Calculated properties

According to PET-OMAD-S (machine-learned potential), ordered Zr0.25Ti0.75O2 (P2/m) has a volume of 10.9 Å³ per atom.